* Mg2OSe (Pmmn): r2SCAN E_f -2.15 eV atom⁻¹
* RuOF3 (P212121): r2SCAN E_f -1.71 eV atom⁻¹
* ordered Cd0.5Zn0.5Te0.5Se0.5 (R3m): r²SCAN+rVV10 E_f -0.64 eV atom⁻¹
* F6 Hf1 Sn1 (Fm-3m): r2SCAN E_f -3.38 eV atom⁻¹
* VF5 (Pnma): r²SCAN+rVV10 E_f -2.95 eV atom⁻¹ [observed: formation enthalpy -1481 kJ/mol, or -2.558 eV/atom (orthorhombic)]
* B1 CeAs: r²SCAN+rVV10 E_f -1.72 eV atom⁻¹ [observed: formation enthalpy -68.9 kcal/mol (NaCl structure)]
* K4 O12 Sr1 U3 (Im-3m): r2SCAN E_f -3.04 eV atom⁻¹
* Au3 Cs5 H1 (I4/mcm): r2SCAN E_f -0.28 eV atom⁻¹
* BaCu2S2 (Pnma): r2SCAN E_f -1.12 eV atom⁻¹
* Ti4GaN2 (Cmcm): r2SCAN E_f -1.38 eV atom⁻¹
* As1 Hg1 P1 (R3m): r²SCAN+rVV10 E_f 0.06 eV atom⁻¹
* F1 Nb1 O2 (Cc): r2SCAN E_f -3.06 eV atom⁻¹
* LiSbO3 (Pnna): r2SCAN E_f -1.85 eV atom⁻¹
* B2 Ce1 Cl1 O4 (P-1): r²SCAN+U E_f -3.01 eV atom⁻¹
* Dy1 Mn1 O3 (Pnma): r²SCAN+U E_f -3.07 eV atom⁻¹
* O12 Ru2 Sc1 Sr6 (C2/m): r2SCAN E_f -2.68 eV atom⁻¹
* Cu2 Mg1 S1 Si1 Te3 (Cm): r²SCAN+rVV10 E_f -0.42 eV atom⁻¹
* Mo1 O8 Sc1 Sr4 (P2/m): r²SCAN+U E_f -3.09 eV atom⁻¹
* Cu2 Hg1 Se1 Sn1 Te3 (Cm): r²SCAN+rVV10 E_f -0.20 eV atom⁻¹
* Fe1 O7 Rb1 Se2 (R-3m): r²SCAN+U E_f -1.31 eV atom⁻¹
* paracostibite (CoSbS): r2SCAN E_f -0.37 eV atom⁻¹
* tetragonal V2O(PO4): r²SCAN+U E_f -2.52 eV atom⁻¹
* F3 O2 Ru2 (C2/c): r2SCAN E_f -1.62 eV atom⁻¹
* BaSn2S3 (P21/m): r²SCAN+rVV10 E_f -1.20 eV atom⁻¹